| formula | space group | system | theory | remark | Sc–N nearest-neighbour bond length for charge +2 [angstrom] | displacement of Sc from the lattice site in charge state +2 [angstrom] | Sc–N nearest-neighbour bond length for charge +1 [angstrom] | displacement of Sc from the lattice site in charge state +1 [angstrom] | Sc–N nearest-neighbour bond length for charge 0 [angstrom] | displacement of Sc from the lattice site in charge state 0 [angstrom] |
|---|---|---|---|---|---|---|---|---|---|---|
| monoclinic YAl₃N₄ | Cm, monoclinic | Sc incorporated on the Al sublattice, ordered alloy, Wyckoff position 2a, coordinated by 4 N at an average distance of 1.95 Å | HSE06 | this charge state isn't settled | 2.05 | 0.62 | 2.02 | 0.16 | 2.02 | 0.13 |